Computed values

[HISS] interstitial H near the a-La2O3/a-SiO2 interface, 4.0 Å from interface 1 in a-La2O3, coordinated by 1 La and 1 O in the +1 charge state and by 3 La in the -1 charge state (remark: one site in one model; includes a wider rearrangement of the stack; the same calculation in HSE06 missed its lab check): transition level above valence band of amorphous La2O3 (+1/-1) = 3.89 eV